Calculated properties

- CH3CH2C adsorbed on the Mo (321) facet: rev-vdW-DF2 shortest bond from adsorbate C to surface Mo 2.18 Å, shortest bond from adsorbate H to surface Mo 2.05 Å, longest C-C bond length within the adsorbate 1.53 Å, longest C-H bond length within the adsorbate 1.17 Å